Compound	Case	Method	Remark	Result
bare Ni(111)	surface Ni atom (bonded to 9 Ni, and to C of the adsorbate; 0.1 Å above the adsorbate-free surface's top heavy atom) beside the adsorbed product of the step ZnEt2 → ZnEt* + Et*, coverage 1.20 per nm²	RPBE ΔSCF on r2SCAN+rVV10 geometries	its lab check passed, but had no case like this; its calibration, in a metal, may not carry over; the product may have lower forms; about the mean of a spin-split line	core-level Ni 2p3/2 binding energy (from the Fermi level, calibrated to one measured line) 852.02 eV
OH-terminated α-cristobalite SiO<sub>2</sub>(101) bearing 4.9 single Si–OH groups per square nanometer	Ni atom (in CHNiO2; bonded to 2 O and C, and to 2 O of the surface) of the adsorbed product of the step O-Ni(C5H5)* + HCOOH → O-Ni(O2CH)* + CpH (earlier: NiCp2 binds at O-H and loses Cp as CpH), coverage 0.61 per nm²	HSE06 ΔSCF on r2SCAN+rVV10 geometries	its lab check passed, but had no case like this; its calibration, in a metal, may not carry over; the product may have lower forms; less sure, as electrons probably drifted into a level that the hole pulls down; about the mean of a spin-split line; functionals disagree widely; less sure for a transition metal in a compound	core-level Ni 2p3/2 binding energy (from the vacuum level of the adsorbate-free surface, calibrated to one measured line) 862.97 eV